Formula; System; Theory; Remark; E_ads (negative if bound) [eV]
Ru(tmm)(CO)3 adsorbed on Ru(10-15) precovered with 8.9 CO per nm²; 1.69 nm² cell, tmm: trimethylenemethane; rev-vdW-DF2; "this method missed its lab check on clean surfaces; an adsorbed state may be short-lived"; -2.74